Calculated properties

Q: What does r2SCAN+D3(BJ) give for GaAlTeS2 (space group Cmc21)?
A: The crystal density is 4.203 g/cc, the mean NN distance is 2.378 Å, the unit-cell edge length a is 3.799 Å, the unit-cell parameter b is 19.16 Å, the unit-cell parameter c is 6.264 Å and the avg. distance from S to its 3 NNs is 2.404 Å.

Q: What does r²SCAN give for Ta2PtAl3 (space group P63/mmc, hexagonal)?
A: The crystal density is 11.47 g/cc, the mean NN distance is 2.628 Å, the unit-cell edge length a is 5.162 Å, the unit-cell parameter c is 8.002 Å and the average distance from the Pt site to its 6 nearest neighbors is 2.518 Å.

Task: estimate the r²SCAN result for Hf2CuAl (space group Pmmm, orthorhombic).
Answer: crystal density 10.57 g/cc, mean NN distance 2.861 Å, unit-cell edge length a 3.111 Å, unit-cell parameter b 3.897 Å, unit-cell parameter c 5.799 Å and average distance from the Hf site to its 12 nearest neighbors 2.925 Å

Q: What does r²SCAN give for Pd2AuSn (space group Fm-3m, cubic)?
A: The crystal density is 13.04 g/cc, the mean NN distance is 2.796 Å, the unit-cell edge length a is 6.457 Å and the average distance from the Au site to its 8 nearest neighbors is 2.796 Å.